Computed values

Within a mean-field microkinetic model on optB88-vdW//rev-vdW-DF2 (worse than guessing on published processes), the RuH₂(PF₃)₄/HCHO thermal ALD process for Ru on Ru(0001) (doses: 10 Pa for 2 s then 100 Pa for 10 s, with 5 s purges) (remark: this model missed its lab check; no growth of Ru, with solid C favoured; that may be false, as this functional puts deposition too far uphill; not yet steady) is found to have a net Ru growth per cycle (200 °C) of 0.15 atoms/nm².